| Crystal | Space group | Method | Result |
|---|---|---|---|
| TaBO4 | I41/amd | DFT-r2SCAN | square root of the per-axis mean-square displacement (MSD) of Ta at 298 K 0.042 Å; square root of the per-axis mean-square displacement (MSD) of B at 298 K 0.056 Å; square root of the per-axis mean-square displacement (MSD) of O at 298 K 0.061 Å |
| RhSi2O(PO4)3 | P321 | DFT-r2SCAN | square root of the per-axis mean-square displacement (MSD) of Rh at 298 K 0.072 Å; square root of the per-axis mean-square displacement (MSD) of Si at 298 K 0.075 Å; square root of the per-axis mean-square displacement (MSD) of P at 298 K 0.076 Å; square root of the per-axis mean-square displacement (MSD) of O at 298 K 0.108 Å |
| triclinic C₄H₁₄F₂N₂O₁₀P₂U₂ | P-1 | r²SCAN+rVV10 | square root of the per-axis mean-square displacement (MSD) of F at 298 K 0.144 Å |
| tetragonal AgIn₃Sb₂Te₂ | P-4m2 | r²SCAN+rVV10 | square root of the per-axis mean-square displacement (MSD) of Ag at 298 K 0.187 Å; square root of the per-axis mean-square displacement (MSD) of In at 298 K 0.131 Å; square root of the per-axis mean-square displacement (MSD) of Sb at 298 K 0.120 Å; square root of the per-axis mean-square displacement (MSD) of Te at 298 K 0.134 Å |
| monoclinic CuZrF₆·4H₂O | P2₁/c | r²SCAN+rVV10 | square root of the per-axis mean-square displacement (MSD) of Cu at 298 K 0.117 Å; square root of the per-axis mean-square displacement (MSD) of Zr at 298 K 0.109 Å; square root of the per-axis mean-square displacement (MSD) of O at 298 K 0.148 Å; square root of the per-axis mean-square displacement (MSD) of H at 298 K 0.202 Å; square root of the per-axis mean-square displacement (MSD) of F at 298 K 0.167 Å |
| monoclinic MnSc₂S₄ | C2/m | DFT-r2SCAN | square root of the per-axis mean-square displacement (MSD) of Mn at 298 K 0.108 Å; square root of the per-axis mean-square displacement (MSD) of Sc at 298 K 0.085 Å; square root of the per-axis mean-square displacement (MSD) of S at 298 K 0.085 Å |
| Bi2TeS2 | R3m | r²SCAN+rVV10 | square root of the per-axis mean-square displacement (MSD) of Bi at 298 K 0.114 Å; square root of the per-axis mean-square displacement (MSD) of Te at 298 K 0.109 Å; square root of the per-axis mean-square displacement (MSD) of S at 298 K 0.116 Å |
| rhombohedral antimony selenide | - | r²SCAN+rVV10 | square root of the per-axis mean-square displacement (MSD) of Sb at 298 K 0.128 Å; square root of the per-axis mean-square displacement (MSD) of Se at 298 K 0.113 Å |
| orthorhombic strontium yttrium oxide (SrY₂O₄) | Pnma | DFT-r2SCAN | square root of the per-axis mean-square displacement (MSD) of Sr at 298 K 0.080 Å; square root of the per-axis mean-square displacement (MSD) of Y at 298 K 0.065 Å; square root of the per-axis mean-square displacement (MSD) of O at 298 K 0.082 Å |
| Ca3IrO6 | P21/c | DFT-r2SCAN | square root of the per-axis mean-square displacement (MSD) of Ca at 298 K 0.087 Å; square root of the per-axis mean-square displacement (MSD) of Ir at 298 K 0.057 Å; square root of the per-axis mean-square displacement (MSD) of O at 298 K 0.092 Å |
| monoclinic K₂NaInCl₆ | P2₁/c | r²SCAN+rVV10 | square root of the per-axis mean-square displacement (MSD) of K at 298 K 0.180 Å; square root of the per-axis mean-square displacement (MSD) of Na at 298 K 0.151 Å; square root of the per-axis mean-square displacement (MSD) of In at 298 K 0.121 Å; square root of the per-axis mean-square displacement (MSD) of Cl at 298 K 0.164 Å |
| RbGd2CuSe4 | Cmcm | r²SCAN+rVV10 | square root of the per-axis mean-square displacement (MSD) of Rb at 298 K 0.124 Å; square root of the per-axis mean-square displacement (MSD) of Gd at 298 K 0.091 Å; square root of the per-axis mean-square displacement (MSD) of Cu at 298 K 0.119 Å; square root of the per-axis mean-square displacement (MSD) of Se at 298 K 0.098 Å |
| Sr4TeSe3 | P2/c | r²SCAN+rVV10 | square root of the per-axis mean-square displacement (MSD) of Sr at 298 K 0.101 Å; square root of the per-axis mean-square displacement (MSD) of Te at 298 K 0.097 Å; square root of the per-axis mean-square displacement (MSD) of Se at 298 K 0.099 Å |
| monoclinic CoSi₃P₃ | P2₁ | DFT-r2SCAN | square root of the per-axis mean-square displacement (MSD) of Co at 298 K 0.055 Å; square root of the per-axis mean-square displacement (MSD) of Si at 298 K 0.067 Å; square root of the per-axis mean-square displacement (MSD) of P at 298 K 0.064 Å |
| Ca3CoIrO6 | C2/c | r²SCAN+U | square root of the per-axis mean-square displacement (MSD) of Ca at 298 K 0.081 Å; square root of the per-axis mean-square displacement (MSD) of Co at 298 K 0.097 Å; square root of the per-axis mean-square displacement (MSD) of Ir at 298 K 0.058 Å; square root of the per-axis mean-square displacement (MSD) of O at 298 K 0.094 Å |
| trigonal CaAl₂Ge₂O₈ | P-3 | DFT-r2SCAN | square root of the per-axis mean-square displacement (MSD) of Ca at 298 K 0.086 Å; square root of the per-axis mean-square displacement (MSD) of Al at 298 K 0.075 Å; square root of the per-axis mean-square displacement (MSD) of Ge at 298 K 0.073 Å; square root of the per-axis mean-square displacement (MSD) of O at 298 K 0.099 Å |